DFT results

Ca0.5Pb0.5Zr0.75Hf0.25O3/SrTi0.75Ge0.25O3 on Ba0.5Pb0.5TiO3(001); a dielectric-dependent hybrid+SOC (remark: this method failed a lab check: barrier for electrons); CBM of the second layer relative to the first layer -1.70 eV
bilayer SnBi2Te4; r2SCAN+rVV10 (remark: this method failed a lab check: work of separation); interfacial work of separation 0.309 J/m2
orthorhombic ZrGeTe4 (010)/trigonal SrZn2P2 (0001); r2SCAN+rVV10 with HSE06 band edges; VBM of the film relative to the substrate -0.150 eV; CBM of the film relative to the substrate -0.958 eV
film of cubic Gd2O3 (110) on cubic CdSe (110); r2SCAN+rVV10; separation work 0.682 J/m2; shortest distance across the interface 2.19 Å; potential step due to the interface dipole -1.52 eV
rhombohedral Bi (01-12) deposited on cubic RuSi (100); r2SCAN+rVV10 with HSE06 band edges (remark: this method failed a lab check: a barrier's change between two metals on one substrate); ΦBn 0.416 eV; ΦBp 0.280 eV
Fd-3m LaRu2(110) on F-43m SiGe(110); r2SCAN+rVV10; shortest distance across the interface 2.35 Å; potential step due to the interface dipole -1.78 eV
Ta(110) on Sr-ended SrHfO3(010) (orthorhombic perovskite structure); r2SCAN+rVV10 (remark: this method failed a lab check: a work of adhesion's change between two substrates); ideal work of separation (W_sep) 1.38 J/m2; Wad (capped at 2γ_metal) 1.38 J/m2; equilibrium contact angle 121 °
Pd(111) on BaWO4(001) (scheelite structure); r2SCAN+rVV10 (remark: this method failed a lab check: a work of adhesion's change between two substrates); ideal work of separation (W_sep) 0.700 J/m2; Wad (capped at 2γ_metal) 0.701 J/m2; equilibrium contact angle 129 °